Within EAM (force field), CuFe(11-20) (R-3m) (4.9 Å slab) is found to have a surface energy of 1.7 J/m².
BeAgGaS3(100) (P-1) (4.9 Å slab) was studied in LDA, where its surface energy equals 0.7 J/m².
LaPtGe(110) (I41md) (7.6 Å slab) was studied in SevenNet-l3i5 (machine-learned potential), where its surface energy equals 0.9 J/m².
BaAgAs(11-20) (P63/mmc) (4.6 Å slab) was studied in PBEsol, where its surface energy equals 0.8 J/m².
Within PBEsol, TaNb3V2C6(100) (C2/m) (4.6 Å slab) is found to have a surface energy of 3.4 J/m².
Within PBEsol, CdHgAsI(11-20) (R3m) (4.6 Å slab) (remark: doubtful: it includes the strain energy of another functional's geometry) is found to have a surface energy of 0.2 J/m².
Within SevenNet-0 (machine-learned potential), GeSiC(010) (C2/m) (6.9 Å slab) is found to have a surface energy of 0.5 J/m².
Nb2AlC MAX phase(10-10) (P63/mmc) (8.1 Å slab) was studied in MACE-MPA-0 (machine-learned potential), where its surface energy equals 2.5 J/m².
Within r2SCAN, the (10-10) surface of CoNi2Si6 (P-3m1) (9.8 Å film) (remark: doubtful: it includes the strain energy of another functional's geometry) is found to have a surface energy of 1.8 J/m².
The (100) surface of In2GaP3 (I-4m2) (4.0 Å film) was studied in PBE+D3(BJ) (remark: doubtful: it includes the strain energy of another functional's geometry), where its surface energy equals 0.7 J/m².
GaAlO3(0001) (R-3) (4.4 Å slab) was studied in LDA (remark: doubtful: it includes the strain energy of another functional's geometry), where its surface energy equals 1.4 J/m².
Within PBE, SnGeSb2Te5(010) (Cm) (9.3 Å slab) is found to have a surface energy of 0.2 J/m².
IrNiGeSi(110) (Pmm2) (4.5 Å slab) was studied in MACE-MPA-0 (machine-learned potential), where its surface energy equals 0.8 J/m².
Within PBEsol, tetragonal BaFe2As2(100) (5.9 Å slab) is found to have a surface energy of 1.3 J/m².
Sc2Co(101) (I4/mcm) (6.3 Å slab) was studied in SevenNet-l3i5 (machine-learned potential), where its surface energy equals 0.8 J/m².
Within PBE, the (11-20) surface of Y2C electride (R-3m) (3.6 Å film) is found to have a surface energy of 1.1 J/m².
Pt3Ag2(001) (C2/m) (4.5 Å slab) was studied in PET-MAD-S 1.6 (machine-learned potential), where its surface energy equals 1.3 J/m².
Within PBE, the (11-20) surface of SnC (P3m1) (3.6 Å film) is found to have a surface energy of 0.6 J/m².
Within MACE-MPA-0 (machine-learned potential), ordered Mg0.5Zn0.5O(11-20) (P3m1) (9.9 Å slab) is found to have a surface energy of 1.1 J/m².
Within PET-MAD-S 1.6 (machine-learned potential), PbSnSeTe(11-20) (R3m) (8.8 Å slab) is found to have a surface energy of 0.2 J/m².
ordered Hf0.5Ti0.5O2(110) (C2/m) (7.2 Å slab) was studied in PBEsol, where its surface energy equals 0.7 J/m².
Within optB86b-vdW, Al2S3(0001) (R-3c) (8.2 Å slab) (remark: doubtful: it includes the strain energy of another functional's geometry) is found to have a surface energy of 0.3 J/m².
ordered Ta0.5Nb0.5P(100) (Imm2) (5.0 Å slab) was studied in PBE, where its surface energy equals 2.3 J/m².
CoPd2Ni3(010) (Amm2) (3.7 Å slab) was studied in WC (remark: doubtful: it includes the strain energy of another functional's geometry), where its surface energy equals 2.4 J/m².
Within PET-MAD-S 1.6 (machine-learned potential), the (100) surface of Hf4PdCd (C2/m) (5.9 Å film) is found to have a surface energy of 2.9 J/m².
Within BLYP, ordered Sn0.5Ge0.5O2(010) (Cmmm) (9.8 Å slab) (remark: doubtful: it includes the strain energy of another functional's geometry) is found to have a surface energy of 0.8 J/m².
Within r2SCAN, the (100) surface of Cs2SnBrCl5 (I4mm) (11.1 Å film) (remark: doubtful: it includes the strain energy of another functional's geometry) is found to have a surface energy of 0.1 J/m².
Within PBEsol, LiSi2N3(110) (Cmc21) (13.8 Å slab) is found to have a surface energy of 1.8 J/m².
Within PBE, rock-salt SnTe(001) (9.4 Å slab) (remark: doubtful: it includes the strain energy of another functional's geometry) is found to have a surface energy of 0.2 J/m².
SrCo2Ge2(101) (I4/mmm) (11.2 Å slab) was studied in PET-MAD-S 1.6 (machine-learned potential), where its surface energy equals 1.3 J/m².
beta-Y2Si2O7(110) (C2/m) (16.1 Å slab) was studied in PBEsol, where its surface energy equals 1.0 J/m².
IrSn4(110) (Ccce) (11.3 Å slab) was studied in PBE, where its surface energy equals 0.7 J/m².